Simulation summary

At the r²SCAN+rVV10 level, the band of the symmetric C-H stretch of CH3 bonded to Si (3 modes per cell) at the reacting site after the step SiMe3(NMe2) → SiMe3* + NMe2* on bare low-quartz SiO2(0001) closed by Si-O-Si bridges (slab model with a cell area of 1.4 nm²) (remark: such values missed their lab check in r2SCAN+rVV10; the product may have lower forms) shows a position of the band's lowest-lying mode in the harmonic approximation of 3014 cm⁻¹ and a harmonic vibrational frequency of the band's highest mode of 3027 cm⁻¹.
According to r²SCAN+rVV10, the band of the rock of CH3 bonded to In (the lower in wavenumber of 2 such; 3 modes per cell) at the reacting site after the step InMe3 → InMe2* + Me* on bare Ru(0001) (1.0 nm² cell) (remark: such values missed their lab check in r2SCAN+rVV10; the product may have lower forms) has a position of the band's lowest-lying mode in the harmonic approximation of 616 cm⁻¹ and a harmonic vibrational frequency of the band's highest mode of 672 cm⁻¹.
At the r²SCAN+rVV10 level, the band of the Ga-O stretch of OH bonded to Ga (4 modes per cell) at the reacting site before the step O-H* + SiMe3(NMe2) → O-SiMe3* + HNMe2 on GaAs(110) with 1 ML OH atop surface Ga and 1 ML H atop surface As (one per site) (slab model with a cell area of 1.4 nm²) shows a position of the band's lowest-lying mode in the harmonic approximation of 618 cm⁻¹ and a harmonic vibrational frequency of the band's highest mode of 630 cm⁻¹.
According to r²SCAN+rVV10, the band of the C-H stretch of CH bonded to two C and Mo (2 modes per cell) at the reacting site after the step C5H5* → C5H4* + H* (earlier: Cp is adsorbed alone) on clean Mo(110) (slab model with a cell area of 1.1 nm²) (remark: such values missed their lab check in r2SCAN+rVV10; the product may have lower forms) has a position of the band's lowest-lying mode in the harmonic approximation of 3182 cm⁻¹ and a harmonic vibrational frequency of the band's highest mode of 3198 cm⁻¹.
According to r²SCAN+rVV10, the band of the bend of CH bonded to two C and Ru (mixed with the bend of OH bonded to two Al; the 5th highest in wavenumber of 5 such; 6 modes per cell) at the reacting site after the step O-H* + RuCp2 → O-Ru(C5H5)* + CpH on hydroxyl-terminated α-Al2O3(0001) (15.3 μ-OH/nm²) (slab model with a cell area of 1.4 nm²) (remark: such values missed their lab check in r2SCAN+rVV10; the product may have lower forms) has a position of the band's lowest-lying mode in the harmonic approximation of 779 cm⁻¹ and a harmonic vibrational frequency of the band's highest mode of 832 cm⁻¹.
According to r²SCAN+rVV10, the band of the scissor of NH2 bonded to Si (5 modes per cell) at the reacting site before the step Ru(dmbd)(CO)3 → Ru(dmbd)(CO)2* + CO (dmbd = 2,3-dimethylbutadiene) on β-Si3N4(0001) with 6.0 NH2 and 6.0 NH per nm² (1.5 nm² cell) (remark: such values missed their lab check in r2SCAN+rVV10) has a position of the band's lowest-lying mode in the harmonic approximation of 1522 cm⁻¹, a harmonic vibrational frequency of the band's highest mode of 1535 cm⁻¹, a harmonic frequency ω seen with the IR field perpendicular to the surface plane of 1535 cm⁻¹ and a ν̃_harm for in-plane polarised light of 1524 cm⁻¹.
At the r²SCAN+rVV10 level, the band of the antisymmetric N-H stretch of weakly hydrogen-bonded NH2 bonded to Al (2 modes per cell) at the reacting site before the step N-H* + N-Hf(NH2)3* → (N)2Hf(NH2)2* + NH3 (earlier: HfCl4 binds at N-H and loses Cl as HCl, then NH3 replaces the grafted group's Cl with NH2, releasing HCl (three times)) on AlN(10-10) with 1 ML NH2 atop surface Al and 1 ML H atop surface N (one per site) (slab model with a cell area of 0.9 nm²) shows a position of the band's lowest-lying mode in the harmonic approximation of 3556 cm⁻¹ and a harmonic vibrational frequency of the band's highest mode of 3576 cm⁻¹.
At the r²SCAN+rVV10 level, the band of the symmetric Rh-N stretch of NH2 bonded to two Rh (2 modes per cell) at the reacting site after the step N2H4 → NH2* + NH2* (N2H4 dissociates at its N-N bond) on clean Rh(111) (slab model with a cell area of 1.0 nm²) (remark: such values missed their lab check in r2SCAN+rVV10; the product may have lower forms) shows a position of the band's lowest-lying mode in the harmonic approximation of 504 cm⁻¹ and a harmonic vibrational frequency of the band's highest mode of 514 cm⁻¹.
At the r²SCAN+rVV10 level, the band of the bend of CH bonded to two C and Hf (mixed with the bend of OH bonded to two Hf; the 6th highest in wavenumber of 6 such; 7 modes per cell) at the reacting site after the step O-H* + HfCp2Cl2 → O-Hf(C5H5)2Cl* + HCl on hydroxylated monoclinic HfO2(-111), with 2.3 terminal OH and 2.3 bridging OH per nm² (1.3 nm² cell) (remark: such values missed their lab check in r2SCAN+rVV10; the product may have lower forms) shows a position of the band's lowest-lying mode in the harmonic approximation of 808 cm⁻¹ and a harmonic vibrational frequency of the band's highest mode of 840 cm⁻¹.
At the r²SCAN+rVV10 level, the band of the Si-H stretch of SiH bonded to three Si (4 modes per cell) beside the reacting site before the step SnCl4(g) → SnCl3* + Cl* (at two bonded surface atoms (bare Si and bare Si)) on Si(110) covered with hydrogen except at the reacting site (slab model with a cell area of 1.3 nm²) shows a position of the band's lowest-lying mode in the harmonic approximation of 2132 cm⁻¹, a harmonic vibrational frequency of the band's highest mode of 2155 cm⁻¹, a harmonic frequency ω seen with the IR field perpendicular to the surface plane of 2145 cm⁻¹ and a ν̃_harm for in-plane polarised light of 2140 cm⁻¹.